amorphous InGaZnO4 of low density (5.24 g/cm³), O atom (neighbours Ga at 1.86 Å (which has 4 O), Zn at 1.94 Å (4 O), In at 2.21 Å (6 O)), defect-free, quenched sample 5, 1 eV broadening, energy scale calibrated to ZnO's measured peak by r2SCAN with a full core hole (remark: such values missed their lab check; a learned potential made the glass) -> oxygen K-edge photoabsorption onset (defined by σ reaching 0.25 Mb) 531.72 eV, intensity-weighted mean energy of the O K-edge absorption (528–548 eV) 538.44 eV, O K-edge XAS peak position (1st of 4 peaks) 533.2 eV, energy of the 2nd of 4 maxima in the oxygen K-edge X-ray absorption spectrum 536.0 eV, E_peak (O K-edge absorption, peak 3 of 4) 540.2 eV, 4th peak energy in O K-XANES (of 4 peaks) 542.6 eV
amorphous indium-gallium oxide (2:1 In:Ga), O atom (neighbours Ga at 2.08 Å (which has 5 O), In at 2.14 Å (6 O), In at 2.19 Å (6 O), In at 2.22 Å (6 O)), undefected host, quenched structure no. 6, broadening width 1 eV, energies corrected to reproduce the experimental peak in ZnO by r2SCAN with a full core hole (remark: such values missed their lab check; a learned potential made the glass) -> oxygen K-edge photoabsorption onset (defined by σ reaching 0.25 Mb) 531.87 eV, intensity-weighted mean energy of the O K-edge absorption (528–548 eV) 538.36 eV, O K-edge XAS peak position (1st of 3 peaks) 533.6 eV, energy of the 2nd of 3 maxima in the oxygen K-edge X-ray absorption spectrum 538.4 eV, E_peak (O K-edge absorption, peak 3 of 3) 546.4 eV
amorphous In-Ga-Zn oxide (In:Ga:Zn = 2:3:1), O atom (neighbours Ga at 1.83 Å (which has 4 O), Ga at 1.85 Å (4 O), In at 2.19 Å (6 O)), defect-free, quenched sample 1, 1 eV broadening, energy scale calibrated to ZnO's measured peak by LAK with a full core hole on r2SCAN geometries (remark: such values missed their lab check; a learned potential made the glass) -> oxygen K-edge photoabsorption onset (defined by σ reaching 0.25 Mb) 532.58 eV, intensity-weighted mean energy of the O K-edge absorption (528–548 eV) 538.52 eV, energy of the absorption maximum in the single-peaked O K-edge spectrum 535.8 eV
amorphous indium-zinc oxide (5:1 In:Zn), O atom (neighbours Zn at 1.97 Å (which has 4 O), In at 2.12 Å (6 O), In at 2.21 Å (6 O), In at 2.29 Å (3 O); 3.16 Å from the defect) at an O vacancy (charge 0; the missing O was bonded to 3 In; nearest metals In at 1.6 Å, In at 1.9 Å, In at 2.1 Å, In at 3.6 Å and In at 3.6 Å), broadening of 1 eV, energy axis shifted so the ZnO peak matches experiment by LAK with a full core hole on r2SCAN geometries (remark: such values missed their lab check; a learned potential made the glass) -> oxygen K-edge photoabsorption onset (defined by σ reaching 0.25 Mb) 531.83 eV, intensity-weighted mean energy of the O K-edge absorption (528–548 eV) 537.87 eV, energy of the absorption maximum in the single-peaked O K-edge spectrum 534.7 eV